First-principles data

PBEsol gives Bi2Te3 [P21/m] a mean electron mass of 0.12 electron masses. As measured, Bi2Te3 (tetradymite, R-3m) has an electron mass of 0.58 m_e (density-of-states).
SevenNet-0 (machine-learned potential) predicts that Ti₄NbC₃N₂ [R3̄m, No. 166] has a lowest optical phonon at the zone centre (negative if imaginary) of 97.89 cm⁻¹.
r2SCAN predicts that AgInSn₅ [P4/mmm, No. 123] has a density of 7.121 g/cm³, a mean distance to the nearest neighbour of 3.198 Å, a lattice constant a of 4.593 Å, a lattice constant c of 9.023 Å and a mean distance from the Sn site to its first shell of neighbours of 3.243 Å.
PBEsol predicts that Ti₈NiCd₃ [P4/mmm, No. 123] has an elastic constant C33 of 145.0 GPa, an elastic constant C44 of 73.55 GPa, a Poisson's ratio (Hill average) of 0.310, a longitudinal speed of sound in a polycrystal of 5.204 km/s, a transverse speed of sound in a polycrystal of 2.730 km/s and an elastic Debye temperature of 354.9 K.